First-principles data

crystal  symmetry  case  method  remark  result
HfTa2AlC2  P63/mmc  Ti substituting for Hf, 25% Ti  MS-PBEl  -  density of states within about 0.4 eV of the Fermi level 0.275 states/eV per atom
Ti3Ir2Sn3  No. 189  titanium-site tungsten, 1-in-9 replacement  rev-vdW-DF2  doubtful: the average over energy may be far from the value at the Fermi level itself, and can even change the other way  density of states within about 0.4 eV of the Fermi level 0.700 states/eV per atom
PdSe  No. 160  -  DFT-HSE06  -  density of states within about 0.4 eV of the Fermi level 0.353 states/eV per atom
Pt7Ni4  No. 2  -  PBEsol+SOC  -  density of states within about 0.4 eV of the Fermi level 1.492 states/eV per atom; largest spin moment on one atom 0.650 μB; largest orbital moment on one atom, in size 0.074 μB